Calculated properties

| crystal | symmetry | functional | remark | result |
|---|---|---|---|---|
| CdLiPS4 | No. 82 | HSE | - | calculated band gap 3.98 eV |
| Y4MnGa12 | Im-3m | r²SCAN | - | free-carrier plasma frequency 3.97 eV; square root of the mean-square Fermi velocity 6.84 ×10⁵ m/s; λ × ρ0 22.7 ×10⁻¹⁶ Ω m²; current spin polarization -2 % |
| BiAg5 | No. 65 | r²SCAN | - | modulus of rigidity 19.7 GPa; tensile modulus 54.9 GPa; Poisson's ratio 0.39; theoretical density 10.7 g/cm3; bulk modulus under hydrostatic loading 84.7 GPa; universal anisotropy factor AU 0.78 |
| Cu3NiCa4 | No. 25 | r²SCAN | metallic, and in good metals electrons carry most of the heat | K/G 1.91; speed of longitudinal sound waves 4.38 km/s; transverse sound velocity 2.43 km/s; mean acoustic wave velocity 2.71 km/s; characteristic Debye temperature Θ 283 K; minimum lattice thermal conductivity κ_min 0.64 W m⁻¹ K⁻¹ |
| Sr3BaAs3 | No. 198 | r2SCAN+rVV10 | - | distance between the nearest strontium and arsenic atoms 3.12 Å; distance between the nearest barium and arsenic atoms 3.21 Å |
| Au2PtLa5 | No. 55 | r²SCAN | - | worst-axis ρ0λ 32.2 ×10⁻¹⁶ Ω m² |
| CsTlCeBr6 | P-31c | r2SCAN+rVV10 | - | effective hole mass parallel to the ab plane 13 mₑ; mh* along c 26 mₑ |
| MoAlSb | I4mm | r²SCAN | - | solar absorptance of an opaque sample 51 %; luminous transmittance T_lum for a 10 nm thin film 15 %; hyperbolic window width 0.00 eV; average imaginary part of the interband relative permittivity (800–2500 nm) 5.8 |